MgO6RhTe (space group P-31c), (10-10) face, top layer TeO2 (out of RhTeO4), then RhO2 (out of RhTeO4) and Mg2O4 / r2SCAN / mean of the two principal surface stresses (tension positive) -0.2 N/m